{"compound": "Nb4As3P", "space_group": "C2", "method": "PBE", "alloy formation enthalpy from the I41md parent compounds NbP and NbAs [meV atom⁻¹]": 10.84}